DFT results

HSE06 gives Fe on Al's site in alpha-Al2O3 in R-3c (net spin 3 μB at charge +2 and 2 μB at charge +1) a mass-weighted displacement ΔQ between the charge states (+2/+1) of 0.89 amu^½ Å and a largest displacement of an atom between the charge states (+2/+1) of 0.08 Å.
DD-r2SCAN predicts that a vacancy of Zn next to interstitial H in InGaZnO4 in P2/m (with its cations ordered, net spin 1 μB at charge 0 and 0 μB at charge -1) (remark: one charge is never the lowest (negative U)) has a mass-weighted displacement ΔQ between the charge states (0/-1) of 4.78 amu^½ Å and a largest displacement of an atom between the charge states (0/-1) of 0.38 Å.
HISS gives interstitial Ir in α-quartz SiO2 in P3221 (net spin 0 μB at charge -1 and 1 μB at charge -2, in a metastable form at charge -1) a mass-weighted displacement ΔQ between the charge states (-1/-2) of 5.19 amu^½ Å and a largest displacement of an atom between the charge states (-1/-2) of 0.37 Å.
HSE06 gives hydrogen interstitial near the heterointerface of an amorphous Al2O3 film on amorphous In3GaZn2O8 (d = 3.2 Å from interface 1 into a-Al2O3, bonding: 1 O (q = +1), 2 Al + 1 Zn (q = -1)) (remark: one site in one model; one charge is only metastable; its depth differs with its charge; this method missed its lab check; includes rebonding) a mass-weighted displacement ΔQ between the charge states (+1/-1) of 10.4 amu^½ Å.
DD-r2SCAN predicts that the point defect Se_O in monoclinic hafnium dioxide in P21/c (O site type: 3 × Hf at mean 2.08 Å, spin polarization 0 μB at q = +4 and 1 μB at q = +3, metastable minimum used for q = +4) (remark: it has rearranged away from the named sites; one charge is never the lowest (negative U)) has a mass-weighted displacement ΔQ between the charge states (+4/+3) of 4.96 amu^½ Å and a largest displacement of an atom between the charge states (+4/+3) of 0.50 Å.
HSE06 gives a near-interface Si dangling bond backed by three O, SiO2 on Si0.5Ge0.5(001) strained to Si (a-SiO2 side of interface 2, d = 3.2 Å) (remark: one site in one model; one charge is only metastable; this method missed its lab check) a mass-weighted displacement ΔQ between the charge states (+1/0) of 3.1 amu^½ Å.
r2SCAN predicts that Au on Ge's site in diamond-cubic Ge in Fd-3m (net spin 1 μB at charge 0 and 0 μB at charge -1) (remark: the spin is unsure; depends on the cell's size) has a mass-weighted displacement ΔQ between the charge states (0/-1) of 1.77 amu^½ Å and a largest displacement of an atom between the charge states (0/-1) of 0.06 Å.
DD-r2SCAN predicts that the point defect V_N in beta-trisilicon tetranitride in P63/m (N site type: 3 × Si at mean 1.74 Å, spin polarization 0 μB at q = -1 and 1 μB at q = -2, metastable minimum used for q = -2) has a mass-weighted displacement ΔQ between the charge states (-1/-2) of 1.32 amu^½ Å and a largest displacement of an atom between the charge states (-1/-2) of 0.18 Å.